DFT results

hydroxylated α-cristobalite SiO₂(101) (single silanols, 4.9 OH/nm²), band of the bend of OH bonded to Si (mixed with the Si-O stretch of OH bonded to Si; motion of the slab's own bonds; one mode per cell) at the reacting site before the step O-H* + Hf(OEt)4 → O-Hf(OEt)3* + EtOH, 1.6 nm² per periodic cell
functional: r2SCAN+rVV10
weight of the assigned motion in the band: 61 %